When an In atom (bonded to 6 O; 4.00 Å from the defect) at interstitial H (charge -1; as a hydroxyl; nearest metals Zn at 2.4 Å, Zn at 2.5 Å, In at 2.8 Å, In at 2.9 Å and In at 2.9 Å) in amorphous In-Ga-Zn oxide (In:Ga:Zn = 2:2:1) is calculated with HSE06 on r2SCAN geometries (remark: such values missed their lab check, which had only other elements; a learned potential made the glass; metals trap two of the electrons, and in HSE06 such forms are almost never as stable as charge +1; includes a lasting rearrangement of the glass), the ¹¹⁵In nuclear quadrupole coupling constant (C_Q) is -255 MHz. When an In atom (bonded to 5 O; 3.76 Å from the defect) at an O vacancy (charge 0; the missing O was bonded to 4 In; nearest metals In at 1.9 Å, In at 2.1 Å, In at 2.3 Å, In at 3.0 Å and Ga at 3.2 Å) in indium gallium oxide (amorphous, 3 In per 1 Ga) is calculated with r2SCAN (remark: such values missed their lab check, which had only other elements; a learned potential made the glass; it may ionize in a larger cell), the ¹¹⁵In nuclear quadrupole coupling constant (C_Q) is 247 MHz and the quadrupolar asymmetry is 0.81. We ran LAK on r2SCAN geometries on an In atom (neighbours O at 2.08, 2.12, 2.15, 2.22 and 2.31 Å; H at 1.91 Å; nearest metal Zn at 3.12 Å; 1.91 Å from the defect) at an O vacancy holding two H (charge +2; as one H on metal and a hydroxyl; the missing O was bonded to 4 In; nearest metals In at 2.3 Å, In at 2.3 Å, In at 2.3 Å, In at 2.6 Å and Ga at 3.6 Å) in InGaZnO4 (amorphous, low density, 5.53 g/cm³) (remark: such values missed their lab check, which had only other elements; a learned potential made the glass) and found that its ¹¹⁵In nuclear quadrupole coupling constant (C_Q) is -178 MHz and its quadrupolar asymmetry is 0.53. When an In atom (bonded to 6 O; 2.63 Å from the defect) at interstitial H (charge -1; as a hydroxyl; nearest metals Ga at 2.5 Å, In at 2.6 Å, In at 2.7 Å, Ga at 2.8 Å and In at 3.1 Å) in a-InGaZnO (In:Ga:Zn = 4:1:1) is calculated with r2SCAN (remark: such values missed their lab check, which had only other elements; a learned potential made the glass; metals trap two of the electrons, and in HSE06 such forms are almost never as stable as charge +1; includes a lasting rearrangement of the glass), the ¹¹⁵In nuclear quadrupole coupling constant (C_Q) is 136 MHz and the quadrupolar asymmetry is 0.80. We ran r2SCAN on an In atom (with a share of the trapped electrons; neighbours O at 2.05, 2.10, 2.16 and 2.28 Å; nearest metal In at 2.77 Å; 5.5 Å from the defect) at interstitial H (charge -1; as a hydroxyl; nearest metals In at 2.5 Å, In at 2.6 Å, In at 2.8 Å, In at 2.8 Å and Zn at 3.4 Å) in a-InGaZnO (In:Ga:Zn = 10:1:1) (remark: such values missed their lab check, which had only other elements; a learned potential made the glass; it may ionize in a larger cell; metals trap two of the electrons, and in HSE06 such forms are almost never as stable as charge +1) and found that its ¹¹⁵In nuclear quadrupole coupling constant (C_Q) is -131 MHz and its quadrupolar asymmetry is 0.33. When an In atom (with a share of the trapped electrons; neighbours O at 2.10, 2.24, 2.32, 2.39 and 2.43 Å; nearest metal In at 2.83 Å; 2.41 Å from the defect) at interstitial H (charge -1; as a hydroxyl; nearest metals Ga at 2.3 Å, In at 2.4 Å, In at 2.6 Å, Zn at 2.7 Å and In at 2.9 Å) in a-InGaZnO (In:Ga:Zn = 2:1:2) is calculated with r2SCAN (remark: such values missed their lab check, which had only other elements; a learned potential made the glass; metals trap two of the electrons, and in HSE06 such forms are almost never as stable as charge +1), the ¹¹⁵In nuclear quadrupole coupling constant (C_Q) is -292 MHz and the quadrupolar asymmetry is 0.29. We ran LAK on r2SCAN geometries on an In atom (bonded to 5 O; 3.43 Å from the defect) at interstitial H (charge +1; as a hydroxyl; nearest metals Zn at 2.4 Å, Zn at 2.6 Å, Zn at 2.9 Å, In at 2.9 Å and In at 3.4 Å) in a-InGaZnO (In:Ga:Zn = 1:1:2) (remark: such values missed their lab check, which had only other elements; a learned potential made the glass) and found that its ¹¹⁵In nuclear quadrupole coupling constant (C_Q) is 264 MHz. We ran r2SCAN with semicore states on an In atom (bonded to 6 O at 2.07 to 2.42 Å) in In2O3 in the amorphous state (pristine structure from quench run 4) (remark: such values missed their lab check, which had only other elements; a learned potential made the glass) and found that its ¹¹⁵In nuclear quadrupole coupling constant (C_Q) is 138 MHz. We ran LAK on r2SCAN geometries on an In atom (bonded to 5 O; 2.67 Å from the defect) at interstitial H (charge +1; as a hydroxyl; nearest metals In at 2.6 Å, In at 2.7 Å, In at 2.8 Å, Ga at 2.8 Å and In at 2.9 Å) in a-InGaZnO (In:Ga:Zn = 3:1:2) (remark: such values missed their lab check, which had only other elements; a learned potential made the glass) and found that its ¹¹⁵In nuclear quadrupole coupling constant (C_Q) is 159 MHz. When an In atom (bonded to 5 O; to 6 O without the defect; 2.73 Å from the defect) at an O vacancy (charge +2; the missing O was bonded to 4 In; nearest metals In at 1.8 Å, In at 2.3 Å, In at 2.7 Å, In at 2.7 Å and In at 3.4 Å) in indium zinc oxide (amorphous, 1 In per 1 Zn) is calculated with HSE06 on r2SCAN geometries (remark: such values missed their lab check, which had only other elements; a learned potential made the glass; the structure isn't a minimum in HSE06; includes a lasting rearrangement of the glass), the ¹¹⁵In nuclear quadrupole coupling constant (C_Q) is 317 MHz. We ran r2SCAN on an In atom (with a share of the trapped electrons; neighbours O at 2.11, 2.22, 2.23 and 2.42 Å; nearest metal Zn at 2.56 Å; 2.94 Å from the defect) at an O vacancy holding one H (charge -1; as H on metal; the missing O was bonded to 2 In and 2 Zn; nearest metals Zn at 1.5 Å, Zn at 2.1 Å, In at 2.5 Å, In at 2.5 Å and In at 2.9 Å) in a-InGaZnO (In:Ga:Zn = 2:1:1) (remark: such values missed their lab check, which had only other elements; a learned potential made the glass; it may ionize in a larger cell; metals trap two of the electrons, and in HSE06 such forms are almost never as stable as charge +1; includes a lasting rearrangement of the glass) and found that its ¹¹⁵In nuclear quadrupole coupling constant (C_Q) is 375 MHz and its quadrupolar asymmetry is 0.56. When an In atom (bonded to 6 O; 2.52 Å from the defect) at interstitial H (charge +1; as a hydroxyl; nearest metals Ga at 2.3 Å, In at 2.5 Å, In at 2.5 Å, Ga at 2.7 Å and Ga at 2.9 Å) in indium gallium oxide (amorphous, 1 In per 2 Ga) is calculated with r2SCAN (remark: such values missed their lab check, which had only other elements; a learned potential made the glass), the ¹¹⁵In nuclear quadrupole coupling constant (C_Q) is 238 MHz and the quadrupolar asymmetry is 0.52. When an In atom (bonded to 5 O; to 6 O without the defect; 2.62 Å from the defect) at an O vacancy holding two H (charge 0; as two H on metals; the missing O was bonded to 4 In; nearest metals In at 2.3 Å, In at 2.6 Å, In at 2.6 Å, In at 2.8 Å and Zn at 3.0 Å) in amorphous In-Zn oxide (In:Zn = 1:2) is calculated with LAK on r2SCAN geometries (remark: such values missed their lab check, which had only other elements; a learned potential made the glass), the ¹¹⁵In nuclear quadrupole coupling constant (C_Q) is 351 MHz. We ran LAK on r2SCAN geometries on an In atom (with a share of the trapped electrons; neighbours O at 2.08, 2.16, 2.27 and 2.30 Å; nearest metal Ga at 2.85 Å; 1.77 Å from the defect) at an O vacancy (charge 0; the missing O was bonded to 1 In, 1 Ga and 2 Zn; nearest metals Ga at 1.7 Å, In at 1.8 Å, Zn at 1.9 Å, Zn at 2.8 Å and Zn at 2.9 Å) in amorphous In-Ga-Zn oxide (In:Ga:Zn = 5:1:6) (remark: such values missed their lab check, which had only other elements; a learned potential made the glass) and found that its ¹¹⁵In nuclear quadrupole coupling constant (C_Q) is -182 MHz and its quadrupolar asymmetry is 0.70. We ran r2SCAN on an In atom (bonded to 5 O at 2.10 to 2.15 Å) in indium gallium oxide (amorphous, 1 In per 1 Ga) (pristine structure from quench run 2) (remark: such values missed their lab check, which had only other elements; a learned potential made the glass) and found that its ¹¹⁵In nuclear quadrupole coupling constant (C_Q) is -154 MHz and its quadrupolar asymmetry is 0.05. We ran HSE06 on r2SCAN geometries on an In atom (bonded to 5 O at 2.09 to 2.23 Å) in amorphous In-Ga-Zn oxide (In:Ga:Zn = 1:3:2) (defect-free, quenched sample 2) (remark: such values missed their lab check, which had only other elements; a learned potential made the glass) and found that its ¹¹⁵In nuclear quadrupole coupling constant (C_Q) is 252 MHz. We ran r2SCAN on an In atom (bonded to 6 O; 2.60 Å from the defect) at interstitial H (charge +1; as a hydroxyl; nearest metals In at 2.6 Å, Zn at 2.7 Å, In at 2.7 Å, Ga at 2.7 Å and In at 2.8 Å) in amorphous In-Ga-Zn oxide (In:Ga:Zn = 3:1:1) (remark: such values missed their lab check, which had only other elements; a learned potential made the glass) and found that its ¹¹⁵In nuclear quadrupole coupling constant (C_Q) is 231 MHz and its quadrupolar asymmetry is 0.35. When an In atom (with a share of the trapped electrons; neighbours O at 2.20, 2.22, 2.23, 2.41 and 2.61 Å; nearest metal Ga at 2.82 Å; 6.3 Å from the defect) at an O vacancy holding one H (charge -1; as H on metal; the missing O was bonded to 3 In and 1 Ga; nearest metals Ga at 2.0 Å, In at 2.3 Å, In at 2.3 Å, In at 2.8 Å and Zn at 3.5 Å) in a-InGaZnO (In:Ga:Zn = 3:2:1) is calculated with HSE06 on r2SCAN geometries (remark: such values missed their lab check, which had only other elements; a learned potential made the glass; it may ionize in a larger cell; metals trap two of the electrons, and in HSE06 such forms are almost never as stable as charge +1; includes a lasting rearrangement of the glass), the ¹¹⁵In nuclear quadrupole coupling constant (C_Q) is 243 MHz and the quadrupolar asymmetry is 0.83. When an In atom (bonded to 5 O and 1 H; to 5 O without the defect; 2.29 Å from the defect) at an O vacancy holding one H (charge +1; as H on metal; the missing O was bonded to 3 In and 1 Ga; nearest metals Ga at 1.8 Å, In at 2.2 Å, In at 2.3 Å, In at 2.3 Å and In at 3.4 Å) in a-InGaZnO (In:Ga:Zn = 5:1:3) is calculated with LAK on r2SCAN geometries (remark: such values missed their lab check, which had only other elements; a learned potential made the glass), the ¹¹⁵In nuclear quadrupole coupling constant (C_Q) is -292 MHz.